Relaxed structures from a DFT study of a Si dangling bond (backed by three O) near the interface of SiO2 on Si(001) (model 2)

They can include metastable forms and reference structures, such as a clean host or a free molecule. Learned potentials proposed many of the starting structures, and made any amorphous part.

A reaction's end (H7O85Si167, net moment 1 μB), relaxed in HSE06:
259
Lattice="12.1738 0 0 0 12.1738 0 0.0833 -0.0539 29.9199" pbc="T T T"
H 12.073 8.145 0.054
Si 9.045 6.946 0.25
Si 7.036 10.75 0.561
Si 4.098 5.246 0.693
O 7.831 7.938 0.679
Si 0.92 0.4 0.841
O 8.568 5.571 0.946
H 3.493 1.225 1.147
Si 10.043 3.014 1.074
O 3.864 6.794 1.081
Si 11.14 7.744 1.121
Si 4.881 1.746 1.25
Si 0.005 4.097 1.227
O 2.035 11.422 1.156
Si 10.906 11.637 1.288
O 2.975 9.097 1.888
Si 7.304 8.842 1.965
Si 6.136 0.048 2.231
Si 8.726 4.582 2.246
Si 1.121 2.335 2.3
Si 4.728 3.752 2.386
Si 3.531 7.654 2.432
Si 9.907 1.16 2.476
Si 12.042 6.06 2.483
Si 10.982 9.647 2.486
Si 2.504 10.557 2.466
Si 6.732 4.263 3.545
Si 5.578 8.005 3.519
Si 7.923 0.661 3.641
Si 9.019 9.186 3.635
Si 4.342 11.489 3.626
Si 2.945 2.998 3.688
Si 1.788 6.673 3.716
Si 10.258 5.452 3.83
Si 0.629 10.217 3.839
Si 11.632 1.816 3.874
Si 6.121 6.123 4.894
Si 3.67 1.159 4.98
Si 7.299 2.473 4.996
Si 4.932 9.711 5.028
Si 8.485 10.995 5.023
Si 2.384 4.833 5.056
Si 9.634 7.345 5.051
Si 0.038 12.106 5.129
Si 10.96 3.654 5.165
Si 1.212 8.425 5.18
Si 4.285 5.476 6.308
Si 1.884 0.56 6.418
Si 5.478 1.825 6.354
Si 9.103 3.026 6.43
Si 7.849 6.696 6.404
Si 11.494 7.88 6.444
Si 3.096 9.09 6.409
Si 6.7 10.359 6.409
Si 10.33 11.535 6.408
Si 0.609 4.265 6.489
Si 6.09 0.009 7.742
Si 4.875 3.657 7.717
Si 3.674 7.264 7.746
Si 9.733 1.19 7.762
Si 1.245 2.393 7.77
Si 8.497 4.868 7.764
Si 12.14 6.084 7.821
Si 7.276 8.526 7.764
Si 10.934 9.724 7.782
Si 2.472 10.917 7.774
Si 7.918 0.577 9.109
Si 11.579 1.773 9.114
Si 3.063 3.033 9.112
Si 6.683 4.244 9.122
Si 1.831 6.71 9.122
Si 5.461 7.912 9.126
Si 9.105 9.114 9.121
Si 0.615 10.328 9.114
Si 4.284 11.569 9.117
Si 10.315 5.454 9.152
Si 3.661 1.201 10.487
Si 7.286 2.382 10.458
Si 10.941 3.594 10.46
Si 2.442 4.868 10.453
Si 6.096 6.095 10.467
Si 9.726 7.311 10.486
Si 1.222 8.531 10.504
Si 4.868 9.752 10.479
Si 8.525 10.942 10.485
Si 12.19 12.129 10.507
Si 9.116 2.952 11.803
Si 0.6 4.244 11.782
Si 4.274 5.476 11.808
Si 7.91 6.723 11.843
Si 6.692 10.364 11.829
Si 1.853 0.56 11.868
Si 5.481 1.786 11.857
Si 11.543 7.933 11.851
Si 3.045 9.182 11.854
Si 10.36 11.498 11.863
Si 1.248 2.437 13.131
Si 8.503 4.815 13.078
Si 12.119 6.062 13.122
Si 3.689 7.33 13.125
Si 9.708 1.13 13.199
Si 4.906 3.654 13.166
Si 7.35 8.597 13.201
Si 10.983 9.718 13.311
Si 2.43 10.94 13.332
Si 6.029 12.119 13.251
Si 11.592 1.795 14.438
Si 1.804 6.732 14.36
Si 3.086 3.032 14.487
Si 6.744 4.264 14.515
Si 10.267 5.413 14.455
Si 5.52 7.95 14.491
Si 7.866 0.512 14.581
Si 9.139 9.151 14.68
Si 0.606 10.339 14.75
Si 4.263 11.496 14.737
Si 2.543 4.975 15.671
Si 7.392 2.433 15.835
Si 10.961 3.591 15.781
Si 6.361 6.202 15.795
Si 9.402 7.102 15.848
Si 12.165 0.142 15.991
Si 3.67 1.279 15.95
Si 1.163 8.341 15.953
Si 4.852 9.559 16.089
Si 8.49 10.973 16.123
O 7.869 6.657 16.428
Si 0.608 4.488 16.926
Si 4.229 6.028 16.997
Si 11.487 7.282 17.095
Si 10.104 0.261 17.2
Si 5.562 1.99 17.186
Si 9.336 2.571 17.17
Si 1.794 0.931 17.33
Si 3.212 8.209 17.262
Si 6.746 9.956 17.505
O 12.116 5.851 17.579
O 5.311 3.324 18.085
H 2.156 11.991 18.241
O 6.041 0.865 18.268
Si 1.468 3.025 18.491
O 11.336 8.068 18.508
O 9.07 3.268 18.673
Si 4.274 4.414 18.678
O 3 8.514 18.878
O 2.893 3.631 19.031
Si 6.005 11.601 18.974
O 9.926 10.15 19.174
Si 7.286 8.41 19.316
Si 10.517 11.639 19.342
O 8.832 7.849 19.413
O 6.252 7.152 19.48
Si 10.251 8.621 19.531
O 4.535 11.383 19.621
O 0.495 2.952 19.795
O 12.064 11.692 19.852
O 4.891 4.954 20.081
Si 8.916 3.212 20.272
O 7.047 11.697 20.255
Si 2.942 8.328 20.478
H 7.078 9.223 20.541
O 9.649 0.043 20.622
Si 5.385 6.385 20.627
O 7.909 1.993 20.695
O 2.328 0.032 20.805
Si 8.142 0.445 20.916
O 1.449 7.913 20.942
O 10.333 2.897 20.964
O 8.254 4.507 20.982
O 4.078 7.279 20.99
O 10.969 8.628 20.971
Si 3.648 11.273 20.957
Si 11.922 2.769 21.195
O 3.242 9.74 21.195
Si 0.752 12.114 21.165
Si 12.205 7.9 21.714
O 0.171 1.318 21.764
O 11.739 6.363 21.825
O 6.338 6.044 21.911
O 4.54 11.73 22.224
O 0.136 3.846 22.315
Si 7.34 4.827 22.292
O 0.632 10.99 22.292
O 7.935 0.213 22.622
O 6.516 3.481 22.716
Si 12.032 5.282 22.971
H 7.988 11.534 23.121
O 0.116 8.634 23.169
H 7.755 0.932 23.311
O 8.256 5.185 23.587
Si 12.237 10.203 23.557
O 4.992 1.573 23.75
O 1.174 5.776 23.74
Si 4.588 0.011 23.761
O 10.723 10.743 23.82
O 10.822 5.301 24.029
Si 6.099 2.685 24.053
O 3.156 11.936 24.446
O 7.431 1.827 24.589
Si 9.436 4.811 24.641
O 5.738 11.388 24.567
O 8.198 10.696 24.667
O 9.58 3.198 24.817
O 0.983 10.496 24.857
O 3.276 5.187 25.01
O 5.642 6.334 24.964
O 6.373 8.868 24.955
O 5.556 3.726 25.131
Si 9.745 11.082 25.055
O 9.665 0.53 25.239
Si 1.691 5.395 25.206
Si 6.727 10.388 25.344
Si 8.856 1.92 25.459
Si 4.774 5.086 25.523
Si 2.389 10.987 25.503
O 1.007 3.977 25.625
Si 6.061 7.591 25.89
O 3.325 9.727 25.877
O 9.189 5.495 26.083
O 1.33 6.622 26.202
O 10.227 10.133 26.247
O 2.928 2.464 26.588
O 0.459 1.565 26.826
Si 1.391 2.915 26.795
O 7.374 7.255 26.757
O 4.841 7.907 26.889
O 2.137 11.757 26.89
O 8.618 2.162 27.018
O 6.702 10.576 26.952
O 4.752 5.154 27.129
H 3.62 2.624 27.235
Si 8.275 6.035 27.313
Si 3.738 9.007 27.278
O 12.023 8.504 27.476
Si 1.104 7.435 27.59
Si 11.112 9.859 27.581
Si 0.885 0.23 27.676
O 7.306 4.815 27.775
O 11.973 11.216 27.774
O 2.428 8.322 27.92
O 5.436 2.914 28.108
O 1.143 3.702 28.161
Si 5.776 4.503 28.186
O 5.512 0.295 28.255
O 4.461 10.047 28.291
Si 5.866 10.876 28.365
O 9.272 0.148 28.511
Si 8.83 1.702 28.559
O 9.145 6.595 28.551
O 0.928 6.287 28.726
O 10.012 9.791 28.778
Si 5.837 1.661 29.077
O 1.235 0.71 29.175
O 7.43 1.798 29.341
Si 1.306 4.798 29.32
O 9.84 2.66 29.369
O 5.482 5.129 29.628
Si 9.397 11.095 29.615
O 2.875 4.736 29.762

A reaction's end (H7O85Si167, net moment 1 μB), relaxed in HSE06:
259
Lattice="12.1738 0 0 0 12.1738 0 0.0833 -0.0539 29.9199" pbc="T T T"
H 12.102 8.161 0.078
Si 9.05 6.939 0.237
Si 7.029 10.74 0.563
Si 4.106 5.252 0.683
O 7.836 7.918 0.699
Si 0.926 0.402 0.839
O 8.603 5.564 0.958
Si 10.06 3.01 1.142
O 3.89 6.8 1.087
Si 11.146 7.748 1.117
H 3.517 1.223 1.176
Si 4.905 1.75 1.248
Si 0.017 4.101 1.248
O 2.042 11.427 1.168
Si 10.911 11.639 1.3
O 2.988 9.099 1.904
Si 7.312 8.839 1.967
Si 6.15 0.048 2.231
Si 1.131 2.335 2.309
Si 8.735 4.593 2.268
Si 4.741 3.757 2.381
Si 3.545 7.653 2.433
Si 9.925 1.146 2.519
Si 12.048 6.07 2.489
Si 10.992 9.646 2.491
Si 2.514 10.562 2.47
Si 5.588 8.005 3.527
Si 6.736 4.27 3.553
Si 9.029 9.187 3.639
Si 4.356 11.493 3.627
Si 7.928 0.658 3.655
Si 2.959 3.003 3.685
Si 1.796 6.677 3.715
Si 10.274 5.461 3.846
Si 0.638 10.217 3.843
Si 11.656 1.814 3.894
Si 6.129 6.125 4.906
Si 3.681 1.162 4.979
Si 7.308 2.476 5.003
Si 4.94 9.715 5.03
Si 8.492 10.992 5.031
Si 2.392 4.835 5.055
Si 9.637 7.352 5.06
Si 0.053 12.103 5.138
Si 10.975 3.655 5.172
Si 1.225 8.426 5.18
Si 4.291 5.476 6.31
Si 1.9 0.56 6.42
Si 5.487 1.827 6.355
Si 9.114 3.03 6.431
Si 7.855 6.7 6.412
Si 11.502 7.886 6.439
Si 3.106 9.091 6.41
Si 6.706 10.358 6.414
Si 10.339 11.536 6.407
Si 0.622 4.27 6.492
Si 6.098 0.011 7.739
Si 4.883 3.657 7.715
Si 3.682 7.266 7.744
Si 9.743 1.189 7.761
Si 1.255 2.395 7.769
Si 8.502 4.869 7.765
Si 12.144 6.087 7.819
Si 7.279 8.527 7.77
Si 10.94 9.726 7.782
Si 2.487 10.918 7.774
Si 7.926 0.579 9.105
Si 11.589 1.774 9.111
Si 3.071 3.034 9.111
Si 6.689 4.245 9.121
Si 10.32 5.457 9.15
Si 1.836 6.712 9.116
Si 5.465 7.912 9.128
Si 9.11 9.114 9.12
Si 0.625 10.329 9.107
Si 4.296 11.569 9.116
Si 2.445 4.871 10.445
Si 3.672 1.2 10.483
Si 7.293 2.383 10.454
Si 10.947 3.594 10.451
Si 6.102 6.095 10.466
Si 9.728 7.312 10.482
Si 1.229 8.533 10.496
Si 4.873 9.754 10.479
Si 8.53 10.941 10.48
Si 12.2 12.129 10.499
Si 9.122 2.952 11.796
Si 0.604 4.247 11.77
Si 4.276 5.478 11.8
Si 7.912 6.725 11.84
Si 11.549 7.935 11.838
Si 3.047 9.186 11.849
Si 6.699 10.364 11.826
Si 1.863 0.56 11.86
Si 5.491 1.784 11.852
Si 10.37 11.494 11.853
Si 1.25 2.438 13.113
Si 4.911 3.652 13.149
Si 8.503 4.815 13.069
Si 12.127 6.066 13.109
Si 3.691 7.335 13.115
Si 9.715 1.124 13.186
Si 7.354 8.599 13.2
Si 6.035 12.118 13.245
Si 10.987 9.716 13.305
Si 2.433 10.939 13.332
Si 1.804 6.744 14.349
Si 11.601 1.784 14.418
Si 10.275 5.415 14.435
Si 3.086 3.034 14.46
Si 6.747 4.254 14.503
Si 5.519 7.954 14.482
Si 7.879 0.501 14.569
Si 9.141 9.16 14.678
Si 0.604 10.34 14.748
Si 4.268 11.493 14.73
Si 2.56 4.984 15.638
Si 10.975 3.587 15.741
Si 7.406 2.422 15.818
Si 6.363 6.197 15.776
Si 9.406 7.104 15.832
Si 3.662 1.283 15.923
Si 12.154 0.142 15.987
Si 1.159 8.341 15.954
Si 4.856 9.555 16.09
Si 8.494 10.975 16.13
O 7.875 6.648 16.394
Si 0.629 4.475 16.88
Si 4.236 6.031 16.981
Si 9.351 2.599 17.15
Si 11.485 7.267 17.097
Si 10.106 0.274 17.212
Si 5.563 1.978 17.153
Si 1.795 0.915 17.312
Si 3.209 8.205 17.268
O 12.129 5.831 17.531
Si 6.747 9.945 17.503
O 5.346 3.344 18.007
O 5.966 0.837 18.225
H 2.173 11.967 18.206
Si 1.482 3.018 18.451
O 11.325 8.007 18.523
O 9.114 3.372 18.601
Si 4.297 4.397 18.64
O 2.988 8.472 18.88
O 2.926 3.593 18.959
Si 6.021 11.59 18.972
O 9.97 10.148 19.094
Si 7.272 8.401 19.338
O 8.827 7.873 19.431
Si 10.514 11.646 19.362
O 6.259 7.125 19.496
Si 10.255 8.633 19.528
O 4.562 11.318 19.626
O 0.505 3.033 19.738
O 12.079 11.691 19.828
O 4.899 4.917 20.045
Si 8.919 3.2 20.204
O 7.113 11.678 20.163
O 7.925 1.963 20.467
Si 2.937 8.283 20.489
H 7.033 9.226 20.543
O 9.658 0.029 20.618
Si 5.39 6.335 20.632
O 2.353 -0.029 20.772
O 10.352 2.878 20.866
Si 8.133 0.451 20.964
O 8.268 4.473 20.97
O 4.067 7.217 20.978
O 1.439 7.885 20.951
O 10.984 8.677 20.957
Si 3.674 11.221 20.964
Si 11.932 2.797 21.136
Si 0.776 12.114 21.137
O 3.257 9.688 21.198
O 0.267 1.366 21.676
Si 12.191 7.923 21.726
O 11.68 6.402 21.845
O 6.318 5.954 21.912
O 4.547 11.67 22.236
O 0.112 3.881 22.26
Si 7.36 4.759 22.296
O 0.61 11.04 22.304
O 7.858 0.385 22.547
O 6.626 3.386 22.757
Si 11.992 5.292 22.96
H 7.869 11.723 23.02
H 10.431 1.388 23.11
O 0.11 8.675 23.166
O 8.258 5.216 23.57
Si 12.215 10.244 23.567
O 4.981 1.551 23.731
O 1.131 5.786 23.735
Si 4.606 -0.007 23.763
O 10.709 10.776 23.848
O 10.81 5.263 24.039
Si 6.111 2.628 24.093
O 3.158 11.921 24.44
Si 9.408 4.786 24.632
O 5.712 11.372 24.621
O 8.193 10.644 24.741
O 9.511 3.177 24.792
O 7.278 1.893 24.95
O 0.973 10.511 24.866
O 5.419 3.744 25.022
O 3.216 5.271 25.042
O 5.612 6.348 24.968
O 6.335 8.866 24.979
Si 9.71 11.099 25.076
Si 1.631 5.421 25.211
O 9.606 0.525 25.338
Si 6.721 10.38 25.366
Si 8.795 1.925 25.511
Si 4.727 5.099 25.492
Si 2.386 10.992 25.501
O 0.974 3.993 25.641
Si 6.036 7.59 25.904
O 3.3 9.722 25.902
O 9.176 5.487 26.077
O 1.241 6.637 26.211
O 10.249 10.153 26.264
O 2.901 2.453 26.576
O 0.443 1.573 26.847
Si 1.374 2.921 26.793
O 7.351 7.244 26.771
O 4.827 7.899 26.926
O 2.13 11.767 26.891
O 6.68 10.545 26.99
O 8.77 2.248 27.09
O 4.738 5.133 27.108
H 3.62 2.649 27.182
Si 8.263 6.024 27.299
Si 3.718 8.998 27.295
O 12.005 8.515 27.525
Si 1.075 7.441 27.605
Si 11.107 9.878 27.597
Si 0.884 0.237 27.682
O 7.3 4.804 27.776
O 11.978 11.222 27.833
O 2.412 8.303 27.938
O 5.43 2.902 28.102
O 1.153 3.7 28.175
Si 5.766 4.494 28.158
O 5.506 0.281 28.294
O 4.431 10.039 28.325
Si 5.84 10.858 28.374
O 9.134 6.582 28.549
O 9.279 0.162 28.556
Si 8.866 1.725 28.594
O 0.91 6.287 28.747
O 10.005 9.797 28.803
Si 5.853 1.663 29.068
O 1.249 0.722 29.186
O 7.441 1.81 29.344
Si 1.298 4.8 29.323
O 9.859 2.653 29.46
O 5.471 5.118 29.608
Si 9.392 11.097 29.629
O 2.859 4.744 29.799
